Calculated properties

amorphous mixed oxide of indium, gallium and zinc in the atomic proportions 10:1:1, In atom (with a share of the trapped electrons; neighbours O at 2.16, 2.24, 2.26 and 2.28 Å; nearest metal In at 2.76 Å; 5.26 Å from the defect) at interstitial H (charge -1; as a hydroxyl; nearest metals Zn at 2.5 Å, In at 2.6 Å, In at 2.6 Å, In at 3.0 Å and In at 3.3 Å) by r²SCAN (remark: a learned potential made the glass; it may ionize in a larger cell; metals trap two of the electrons, and in HSE06 such forms are almost never as stable as charge +1) → change in atomic-sphere s occupancy Δn_s (same atom, with the defect minus without) 0.21
HMe-amd adsorbed on Sc/Si-terminated ScSi(010) (axes c < a < b), HMe-amd: N,N'-dimethylacetamidine by detailed balance with unit sticking on rev-vdW-DF2 (remark: this method missed its lab check on binding energies; the program warned about an electronic state) → log10 of the thermal desorption rate constant k_des in s⁻¹ at 200 °C 1.1, log10 of the thermal desorption rate constant k_des in s⁻¹ at 300 °C 4.1, log10 of the thermal desorption rate constant k_des in s⁻¹ at 400 °C 6.2
rearranged, initially bare monoclinic HfO2(001) surface at an adsorbed HF coverage of 8.5 nm⁻², 1.05 nm² slab cell by r2SCAN+rVV10 (remark: a rebuilt layer, which a real surface needn't reach) → back-bond scission count per cell 2
gas-phase reaction Ga(CH3)3 + N2H4 → Ga(NH2NH)(CH3)2 + CH4 by transition-state theory with Eckart tunneling on PBE0-D3(BJ)//ωB97X-D3(BJ) (remark: the same calculation in ωB97M-V missed its lab check on rates) → base-10 logarithm of the limiting high-pressure rate constant k_∞ in cm³ molecule⁻¹ s⁻¹ at 100 °C -21.1, base-10 logarithm of the limiting high-pressure rate constant k_∞ in cm³ molecule⁻¹ s⁻¹ at 200 °C -19.6, base-10 logarithm of the limiting high-pressure rate constant k_∞ in cm³ molecule⁻¹ s⁻¹ at 300 °C -18.6, base-10 logarithm of the limiting high-pressure rate constant k_∞ in cm³ molecule⁻¹ s⁻¹ at 400 °C -17.8
cubic Cu (Fm-3m), interstitial nitrogen (N_i), energetically preferred site, N with 6 neighboring Cu, referenced to N2 gas by r²SCAN (remark: this method missed its lab check on heats of solution) → E_sol (no ZPE) 1.97 eV, zero-point-corrected energy of solution ΔE_sol 1.99 eV
hexagonal La2O3, interstitial nitrogen (N_i), chemical potentials referenced to the elemental phases by HSE (remark: a lower state may be missing; not checked against measurements) → E_form (E_F at midgap) 3.52 eV, defect charge state q (E_F at midgap) -1 e, formation energy at the VBM for charge state +3 -1.50 eV, formation energy at the VBM for charge state +2 -0.30 eV, formation energy at the VBM for charge state +1 1.36 eV, formation energy at the VBM for charge state 0 3.64 eV
amorphous mixed oxide of indium, gallium and zinc in the atomic proportions 2:1:1, O atom (of a hydroxyl; neighbours In at 2.22 Å (which has 5 O), In at 2.30 Å (6 O), In at 2.45 Å (6 O); H at 0.986 Å; 0.99 Å from the defect) at interstitial H (charge +1; as a hydroxyl; nearest metals In at 2.6 Å, Ga at 2.6 Å, In at 2.6 Å, Ga at 2.6 Å and In at 2.9 Å) by r²SCAN (remark: such values missed their lab check; a learned potential made the glass; includes a lasting rearrangement of the glass; the sign means little, as η is near 1) → ¹⁷O quadrupolar coupling constant C_Q 5.08 MHz, quadrupolar asymmetry 0.92
silicon-doped InP (F-43m) with a dopant concentration of 3.1×10²⁰ atoms/cm³ (1.56% of the phosphorus replaced), non-SOC calculation, ordered array of charge-neutral dopants, undoped r2SCAN+rVV10 cell parameters by TASK on r2SCAN geometries (remark: the same calculation in HSE06 missed its lab check) → blue shift of the absorption edge 0.126 eV, m*_opt (holes) 0.546 m0, ħω_p 0.880 eV
GaP, ruthenium on the gallium site (Ru_Ga) by HSE (remark: less sure for a partly filled d or f shell) → transition level ε(+/0) measured from the VBM 0.74 eV, transition level ε(+/0) measured down from the CBM 1.52 eV, transition level ε(0/-) measured from the VBM 1.36 eV, transition level ε(0/-) measured down from the CBM 0.90 eV
methyl-terminated OSG (SiCOH) with Me/Si ≈ 0.33 (Si30C10O55H30 cell), one NH3 molecule by r2SCAN on r2SCAN+rVV10 geometries (remark: not checked against measurements; the glass is a bond-switching model) → ΔE_sol (free gas → lowest-energy site, negative if exothermic, median over 5 cells) -0.26 eV
bare NiAl (110) substrate, surface Al atom (bonded to 6 Ni and 4 Al, and to O of the adsorbate; 0.1 Å above the adsorbate-free surface's top heavy atom) beside intact adsorbed H2O2, at a coverage of 1.08/nm² by PBEsol ΔSCF on r2SCAN+rVV10 geometries (remark: its lab check passed, but had no case like this; at best metastable, as a reacted form is lower) → ΔE_B(Al 2p3/2) relative to the substrate line 0.32 eV
β-ZrF4(100) with one added ZrF4 unit, ligand transfer F* + SiHCl(CH3)2 → Cl* + SiHF(CH3)2, which hands Cl to the added Zr atom (originally bonded to 6 F), 1.54 nm² slab cell by r2SCAN+rVV10 (remark: this method missed its lab check on barriers; a lower path may exist) → reaction barrier with respect to the adsorbed reactant 0.66 eV, E_TS relative to the separated reactants -0.03 eV, E_a,rev (from the adsorbed products) 0.91 eV, overall barrier including desorption (largest rise from any state to a later one) 0.82 eV
SiBr2I2 on the silicon-terminated (021) surface of C49-phase TiSi2 (lattice parameters a < c < b) by optB88-vdW//rev-vdW-DF2 (remark: the same calculation in rev-vdW-DF2 missed its lab check on binding energies; some starts fell apart, so it may be short-lived) → harmonic ΔG_ads at 200 °C, 10 Pa 0.69 eV, harmonic ΔG_ads at 300 °C, 10 Pa 0.96 eV, harmonic ΔG_ads at 400 °C, 10 Pa 1.23 eV
α-Al2O3, interstitial carbon (C_i), 1E20 defects/cc, defect charge +4, free-carrier scattering off by HSE06 (partly with r2SCAN force constants) + T-matrix and Boltzmann transport (remark: the same calculation in r2SCAN missed its lab check on dopants that give free carriers; the defect's scattering is probably a little low) → defect contribution to the mean phonon scattering rate at 2 THz 1.5 ns⁻¹, defect contribution to the mean phonon scattering rate at 3 THz 7.4 ns⁻¹, defect contribution to the mean phonon scattering rate at 4 THz 28 ns⁻¹, defect contribution to the mean phonon scattering rate at 6 THz 280 ns⁻¹, defect contribution to the mean phonon scattering rate at 8 THz 290 ns⁻¹, defect contribution to the mean phonon scattering rate at 12 THz 310 ns⁻¹
clean W(110), pentakis(dimethylamido)tantalum adsorbed, in-plane cell area 1.13 nm² by transition-state theory on rev-vdW-DF2//r2SCAN+rVV10 (remark: this method missed its lab check on desorption; the adsorbed molecule has a nearly broken bond) → activation energy for molecular desorption from the Arrhenius equation at 250 °C 2.09 eV, log10 k_des (k_des in s⁻¹) for desorption of the intact molecule at 150 °C -2.5, log10 k_des (k_des in s⁻¹) for desorption of the intact molecule at 250 °C 2.3, log10 k_des (k_des in s⁻¹) for desorption of the intact molecule at 350 °C 5.5, log10 k_des (k_des in s⁻¹) for desorption of the intact molecule at 450 °C 7.8
the gas-phase dissociation BH3(NHMe2) → BH2(NHMe2) + H by PBE0-D3(BJ)//ωB97X-D3(BJ) (remark: not checked against measurements) → dissociation energy at 0 K 4.14 eV
amorphous mixed oxide of indium, gallium and zinc in the atomic proportions 5:1:6, O atom (bonded to 2 In and 1 Ga; 2.90 Å from the defect) at interstitial H (charge +1; as a hydroxyl; nearest metals In at 2.6 Å, In at 2.6 Å, In at 2.7 Å, In at 2.8 Å and Zn at 3.5 Å) by HSE06 on r2SCAN geometries (remark: such values missed their lab check; a learned potential made the glass; includes a lasting rearrangement of the glass) → ¹⁷O quadrupolar coupling constant C_Q 5.91 MHz
gas-phase reaction Rh(MeCp)(CO)2 → Rh(CO)2 + MeCp by ωB97M(2)//PBE0-D3(BJ) (remark: not checked against measurements; far from the other functionals) → bond dissociation enthalpy at 298 K 407.3 kJ/mol
TaF* → Ta* + F* on Si-terminated TaSi2(10-12) by rev-vdW-DF2 (remark: this method missed its lab check; the top lies below the separated reactants or products) → activation energy from the adsorbed reactant 1.24 eV
first transition state in the aqueous cleavage of the Si-N bond of Si(OH)2-NH in the ring Si(OH)2NH(SiH2NH)3 (a cluster model of silicon nitride) by HF with H3O⁺, 3 further explicit waters, etchant at 1 mol/L, its parts already together, associative path; at this point: Si-F forms and H transfer by B3LYP-D4/C-PCM → d(Si–N) for the bond to the leaving group 1.873 Å, imaginary-mode frequency ν_i (magnitude) 164 cm⁻¹, d(Si–F) of the forming bond 2.392 Å, attack angle relative to the bond to the leaving group 172 degrees
the gas-phase dissociative ionization e⁻ + TaH2F2 → TaH2F + F⁺ + 2 e⁻ by B2GP-PLYP-D3(BJ)//ωB97X-D3(BJ) (remark: not checked against measurements) → thermodynamic energy threshold E_thr at 0 K 24.05 eV
clean Ru(0001), ordered monolayer of the thiol C8H18S (R-SH → RS* + ½ H2, R = octyl), 1-molecule cell, 3.97 molecules/nm² by BEEF-vdW on rev-vdW-DF2 geometries (remark: not checked against measurements) → reaction energy per molecule relative to the uncoated surface and gas-phase molecules (negative = favorable) -2.23 eV, work function Φ of the uncoated substrate 5.23 eV
AlN, carbon on the nitrogen site (C_N), energetically preferred configuration in each charge state by HSE (remark: not checked against measurements) → transition level ε(0/-) measured from the VBM 1.68 eV, ∂(ε(0/-1) − E_VBM)/∂P 4 meV/GPa, pressure coefficient of the (0/-1) transition level relative to the conduction band, as depth below the CBM 40 meV/GPa
amorphous mixed oxide of indium, gallium and zinc in the atomic proportions 1:2:1, O atom (bonded to 1 In, 1 Ga and 1 Zn; 3.69 Å from the defect) at interstitial H (charge -1; as H on metal; nearest metals Zn at 1.7 Å, In at 2.0 Å, In at 2.6 Å, Zn at 3.0 Å and Ga at 3.1 Å) by r²SCAN (remark: such values missed their lab check; a learned potential made the glass; usually not the lowest form at this charge) → ¹⁷O quadrupolar coupling constant C_Q 4.78 MHz, quadrupolar asymmetry 0.61
indium gallium oxide (amorphous, 2 In per 1 Ga), O atom (of a hydroxyl; neighbours In at 2.10 Å (which has 6 O), In at 2.17 Å (5 O); H at 0.966 Å; 0.97 Å from the defect) at interstitial H (charge -1; as a hydroxyl; nearest metals In at 2.4 Å, In at 2.5 Å, In at 2.6 Å, Ga at 2.8 Å and In at 3.1 Å) by LAK on r2SCAN geometries (remark: such values missed their lab check; a learned potential made the glass; the structure isn't a minimum in HSE06; it may ionize in a larger cell; metals trap two of the electrons, and in HSE06 such forms are almost never as stable as charge +1) → ¹⁷O quadrupolar coupling constant C_Q -6.70 MHz, quadrupolar asymmetry 0.48
Mn adatom on bare TiN(100) by r2SCAN+rVV10 → distance to the closest N atom at the energetically most favorable site 2.01 Å, elevation above the unadsorbed surface's outermost atom at the energetically lowest site 1.98 Å, q_Bader at the most stable adsorption site 0.09 e, adatom spin moment magnitude (Hirshfeld) at the preferred adsorption site 4.77 μB
F solute atom in the Σ9 (221)/[1-10] symmetric tilt GB of face-centred cubic Rh, one solute per 0.87 nm² of boundary area by r²SCAN (remark: only its sign was checked against measurements; the host has moments that may be an artifact) → Rice-Wang change in work of separation per solute atom, solute left in its as-cleaved position (negative if embrittling) -1.92 eV, change in work of separation per area, solute retained at the site exposed by cleavage -0.35 J m-2
AlN:Zn,Mo (6.25 and 2.08 cat%, respectively), layered hexagonal structure with the layers fixed flat, unstressed, disorder represented by a single Al44Zn3MoN48 quasirandom cell by r2SCAN+rVV10 → effective CN of Al 4.6, mean bond length at Al sites 1.943 Å, effective CN of Zn 4.6, mean bond length at Zn sites 2.053 Å, effective CN of Mo 4.5, mean bond length at Mo sites 1.925 Å
gaseous SnH(NMe2)2, name: bis(dimethylamido)hydridotin by ωB97X-D3(BJ) → lowest spin population on any dimethylamino ligand from Hirshfeld analysis 0.15, max. Hirshfeld spin on one NMe2 ligand 0.23
Ge, nitrogen–vacancy defect pair (N_Ge–v_Ge), net spin moment: 1 μB for charge 0, 0 μB for charge -1 by DD-r2SCAN (remark: the spin is unsure; a lower electronic state was found; depends on the cell's size; such values missed their lab check) → vertical emission energy for radiative electron capture at charge state 0 0.43 eV, vertical photoionisation energy for electron release from charge state -1 0.63 eV, vertical emission energy for radiative hole capture at charge state -1 0.07 eV, vertical optical ionization energy, hole to the valence band, initial charge state 0 0.27 eV
gas-phase dissociative electron attachment e⁻ + Si(OEt)4 → Si(OEt)3 + OEt⁻ by PBE0-D3(BJ)//ωB97X-D3(BJ) (remark: not checked against measurements) → thermodynamic energy threshold E_thr at 0 K 3.55 eV
gaseous CrO2HEt⁺, doublet, rearranged, cation of: ethylhydridodioxochromium by ωB97X-D3(BJ) → minimum interatomic separation between Cr and O 1.508 Å, minimum interatomic separation between Cr and C 1.957 Å